Calculated properties

Formula, Case, Theory, Remark, Result
cyclo[CH2CH2CH2CHCH2CH2CHCH] adsorbed on Ir(211), -, rev-vdW-DF2, this method missed its lab check, E_form using CH4 gas and H2 gas as references 4.90 eV
CH3CH2C(O)CCCHCHCH/Mo(321), -, rev-vdW-DF2, this method missed its lab check, "formation energy (gas-phase references: CH4, H2O, H2) 4.79 eV"
substitutional N on the O site in amorphous In-Zn-O (In:Zn = 1:3), "mean over sites, Fermi level at the conduction band minimum, against ½N2 and ½O2", HSE06 (relaxed in HSE06), "a learned potential made the glass; not checked against measurements, and a related check on crystals missed", formation energy in charge state +1 5.25 eV; formation energy in charge state 0 4.68 eV; formation energy in charge state -1 3.95 eV
Ta(NH2)Cl* on the N-terminated ε-TaN(10-11) surface, -, rev-vdW-DF2, this method missed its lab check, formation energy w.r.t. Ta(s) + HCl(g) + NH3(g) + H2(g) -3.28 eV
SiCl(CH3)2/Ru(0001), -, RPBE//rev-vdW-DF2, the same calculation in rev-vdW-DF2 missed its lab check, "reaction energy of formation from gaseous CH4, SiH4, HCl and H2 -0.71 eV"
substitutional N on the O site in amorphous Ga-Zn-O (Ga:Zn = 1:1), "at an O site originally bonded to Ga at 1.83 Å, Ga at 1.88 Å, Zn at 1.99 Å, Fermi level at the conduction band minimum, against ½N2 and ½O2", DD-PBE0, "a learned potential made the glass; not checked against measurements, and a related check on crystals missed; one site in one model", formation energy in charge state +1 6.36 eV; formation energy in charge state -1 2.69 eV
adsorbed SiF3 on Ni–Si-terminated NiSi(010) (lattice constants ordered b < a < c), -, RPBE//rev-vdW-DF2, the same calculation in rev-vdW-DF2 missed its lab check, "formation energy (gas-phase references: HF, SiH4, H2) -3.70 eV"
Ni(CH2CHCH2)(CH2CCH2) adsorbed on Ni-terminated δ-Ni2Si(100) (axes b < a < c), -, r2SCAN+rVV10//rev-vdW-DF2, the same calculation in rev-vdW-DF2 missed its lab check, "E_f [reference phases: Ni(s), CH4(g), H2(g)] 5.45 eV"
CHC adsorbed on Si-terminated TiSi2(111) (Strukturbericht C54), -, optB88-vdW//rev-vdW-DF2, the same calculation in rev-vdW-DF2 missed its lab check, E_form using CH4 gas and H2 gas as references 2.93 eV
Al(N(CH3)2)3Br surface species on the Al-terminated (110) facet of γ-phase TiAl, -, rev-vdW-DF2, this method missed its lab check, formation energy w.r.t. Al(s) + HBr(g) + CH4(g) + NH3(g) + H2(g) 0.83 eV
CH3C(ads) on CoSi2(111) with Si termination, -, r2SCAN+rVV10//rev-vdW-DF2, the same calculation in rev-vdW-DF2 missed its lab check, E_form using CH4 gas and H2 gas as references 2.53 eV
F_i in a-In-Zn-O (In:Zn = 1:1), "at a site where it rests at charge -1 as a fluoride ion, with F bonded to Zn at 2.00 Å, Zn at 2.11 Å, Zn at 2.27 Å, Fermi level at the conduction band minimum, against ½F2", DFT-r2SCAN, a learned potential made the glass; not checked against measurements; one site in one model, formation energy in charge state -1 -2.54 eV
acac adsorbed on Al-terminated θ-CuAl2(001) precovered with 10.9 O per nm², "1.83 nm² cell, acac: acetylacetonate", RPBE//rev-vdW-DF2, "the same calculation in rev-vdW-DF2 missed its lab check on clean surfaces; the surface itself rearranges; the layer rearranges into a higher form than its reference, and a lower one may exist; an adsorbed state may be short-lived; the layer has a lower arrangement that the search missed", "formation energy (gas-phase references: CH4, H2O, H2) 4.84 eV"
interstitial hydrogen near the interface between amorphous Al2O3 and the underlying amorphous In3GaZn2O8, "3.3 Å into the amorphous In3GaZn2O8 from interface 2, bonded to 1 O at charge +1, bonded to 1 In + 1 Zn at charge -1, Fermi level at the VBM of amorphous In3GaZn2O8, against H2 molecules", DFT-HSE06, one site in one model; not checked against measurements, defect formation energy in charge state +1 -2.62 eV; defect formation energy in charge state -1 2.85 eV
O_i in a-In-Ga-Zn-O (In:Ga:Zn = 1:2:1), "at a site where it rests at charge 0 as a peroxide ion, with O bonded to Zn at 2.08 Å, Ga at 2.17 Å, In at 2.22 Å, and O bonded to Ga at 2.12 Å, In at 2.18 Å, Fermi level at the conduction band minimum, against ½O2", DD-PBE0, "a learned potential made the glass; not checked against measurements, and a related check on crystals missed; one site in one model", formation energy in charge state 0 1.15 eV; formation energy in charge state -2 -2.28 eV
chlorine-on-oxygen substitutional defect in amorphous indium-gallium-zinc oxide (In:Ga:Zn molar ratio of 5:1:6), "mean over sites, Fermi level at the conduction band minimum, against ½Cl2 and ½O2", DFT-HSE06, a learned potential made the glass; not checked against measurements; some sites trap no further electrons, formation energy in charge state +1 1.34 eV
Si-terminated TiSi(210) (lattice constants b < c < a) with adsorbed SiHI, -, RPBE//rev-vdW-DF2, the same calculation in rev-vdW-DF2 missed its lab check, "formation energy (gas-phase references: SiH4, HI, H2) -0.98 eV"
CH3C(C)(CH2)NH2 bound to the (001) face of β-Mo2N terminated by both molybdenum and nitrogen, -, optB88-vdW//rev-vdW-DF2, the same calculation in rev-vdW-DF2 missed its lab check, "formation energy (gas-phase references: CH4, NH3, H2) 2.14 eV"
an interstitial O2 molecule in amorphous InGaZnO4, "at a site beside a void where it rests at charge 0 as a triplet O2 molecule, with O bonded to no metal, and O bonded to Zn at 2.46 Å, Fermi level at the conduction band minimum, against O2 gas", DFT-r2SCAN, "a learned potential made the glass; not checked against measurements, and a related check on crystals missed; without dispersion; one site in one model", formation energy in charge state 0 0.79 eV; formation energy in charge state -1 -0.16 eV; formation energy in charge state -2 -0.26 eV
AlH(N(CH3)3) adsorbed on the Rh(111) surface, -, r2SCAN+rVV10//rev-vdW-DF2, the same calculation in rev-vdW-DF2 missed its lab check; the slab's lower magnetic state isn't used, formation energy w.r.t. Al(s) + CH4(g) + NH3(g) + H2(g) -0.57 eV
O_i in a-In-Ga-Zn-O (In:Ga:Zn = 1:4:1), "at a site where it rests at charge 0 as a peroxide ion, with O bonded to Ga at 2.06 Å, In at 2.26 Å, Zn at 2.29 Å, and O bonded to Ga at 1.97 Å, In at 2.17 Å, Fermi level at the conduction band minimum, against ½O2", HISS, "a learned potential made the glass; not checked against measurements, and a related check on crystals missed; one site in one model", formation energy in charge state 0 1.22 eV; formation energy in charge state -2 -2.00 eV
Si-terminated HfSi(210) (lattice constants b < c < a) with adsorbed SiBrCl, -, optB88-vdW//rev-vdW-DF2, the same calculation in rev-vdW-DF2 missed its lab check, "reaction energy of formation from gaseous HCl, SiH4, HBr and H2 -3.00 eV"
N on O's site in amorphous In-Zn oxide (In:Zn = 5:1), "mean over sites, Fermi level at the conduction band minimum, against ½N2 and ½O2", DFT-HSE06, "a learned potential made the glass; not checked against measurements, and a related check on crystals missed", formation energy in charge state +1 4.73 eV; formation energy in charge state -1 4.50 eV
an S vacancy near the interface of amorphous SiO2 on monolayer MoS2, "1.5 Å into the monolayer MoS2 from interface 2, at a site bonded to 3 Mo, Fermi level at the VBM of monolayer MoS2, against orthorhombic S8", HISS, one site in one model; the defect moves or rebonds away from this site; includes a wider rearrangement of the stack; not converged with the cell's size; not checked against measurements, defect formation energy in charge state +2 3.49 eV
interstitial H near the interface of amorphous HfO2 on amorphous Al2O3, "1.9 Å into the amorphous Al2O3 from interface 2, bonded to 1 O at charge +1, bonded to 2 Hf at charge -1, Fermi level at the VBM of amorphous HfO2, against H2 molecules", DFT-HSE06, one site in one model; its depth differs with its charge; not checked against measurements, defect formation energy in charge state -1 4.17 eV
fluorine-on-oxygen substitutional defect in amorphous indium-gallium-zinc oxide (In:Ga:Zn molar ratio of 10:1:1), "at an O site originally bonded to Zn at 2.03 Å, In at 2.13 Å, In at 2.16 Å, In at 2.37 Å, Fermi level at the conduction band minimum, against ½F2 and ½O2", HSE06 (relaxed in HSE06), a learned potential made the glass; not checked against measurements; one site in one model, formation energy in charge state +1 -1.29 eV; formation energy in charge state -1 -0.01 eV
O_i in a-In-Ga-Zn-O (In:Ga:Zn = 5:1:3), "at a site where it rests at charge 0 as a peroxide ion, with O bonded to In at 2.17 Å, In at 2.21 Å, and O bonded to Zn at 2.00 Å, Zn at 2.07 Å, Zn at 2.19 Å, Fermi level at the conduction band minimum, against ½O2", DD-PBE0, "a learned potential made the glass; not checked against measurements, and a related check on crystals missed; one site in one model", formation energy in charge state 0 0.82 eV; formation energy in charge state -2 -1.66 eV
CH2NCH2* on Si-terminated PtSi(011) (setting with b < a < c), -, RPBE//rev-vdW-DF2, the same calculation in rev-vdW-DF2 missed its lab check, "formation energy (gas-phase references: CH4, NH3, H2) 2.99 eV"
Si(CH3)(N(C(CH3)(NCH(CH3)2))(CH(CH3)2)) adsorbed on Cu(111), -, RPBE//rev-vdW-DF2, the same calculation in rev-vdW-DF2 missed its lab check, "reaction energy of formation from gaseous CH4, SiH4, NH3 and H2 9.74 eV"
Co(CH3CH(CH3)NCHCNCH(CH3)CH3) adsorbed on Co/Si-terminated CoSi(100) precovered with 12.8 Si per nm², 1.56 nm² cell, RPBE//rev-vdW-DF2, the same calculation in rev-vdW-DF2 missed its lab check on clean surfaces, formation energy w.r.t. Co(s) + CH4(g) + NH3(g) + H2(g) 8.98 eV; coverage-induced change in adsorption energy from the clean surface (positive if weaker) -0.59 eV
fluorine-on-oxygen substitutional defect in amorphous indium-gallium-zinc oxide (In:Ga:Zn molar ratio of 2:3:1), "at an O site originally bonded to Ga at 1.86 Å, Ga at 2.06 Å, In at 2.20 Å, In at 2.23 Å, Fermi level at the conduction band minimum, against ½F2 and ½O2", DFT-r2SCAN, a learned potential made the glass; not checked against measurements; one site in one model, formation energy in charge state +1 -0.14 eV
SiCl2SiCl3 adsorbed on Si-terminated tetragonal WSi2(112), -, optB88-vdW//rev-vdW-DF2, "the same calculation in rev-vdW-DF2 missed its lab check; some starts fell apart, so it may be short-lived", "formation energy (gas-phase references: HCl, SiH4, H2) -5.63 eV"